Computed values

Compound & Space group & Method & Remark & Formation energy [eV per atom] \\
\hline
AlGa$_{2}$Fe$_{6}$ & C2/m, no. 12 & HSE06 & doubtful: it includes the strain energy of another functional's geometry & -0.12 \\
Ni$_{4}$CoMn$_{3}$ & P4/mmm, no. 123 & PBEsol & - & 0.03 \\
Al$_{4}$CuIr$_{3}$La$_{2}$ & P$\bar{4}$m2, no. 115 & optPBE-vdW & - & -0.81 \\
ordered SnS$_{0.8}$Se$_{1.2}$ & P3m1, no. 156 & PET-OMat-S (machine-learned potential) & doubtful: it includes the strain energy of another functional's geometry & -0.33 \\
Mn$_{5}$Pd$_{4}$ & Immm, no. 71 & MACE-MPA-0 (machine-learned potential) & not the ground state & -0.09 \\
BiLi$_{7}$O$_{6}$ & R3, no. 146 & PBEsol & - & -1.71 \\
ordered W$_{0.5}$Mo$_{0.5}$NbAs$_{2}$ & Pmm2, no. 25 & SCAN & doubtful: it includes the strain energy of another functional's geometry & -0.39 \\
InCuPtHf & F$\bar{4}$3m, no. 216 & SevenNet-0 (machine-learned potential) & - & -0.56 \\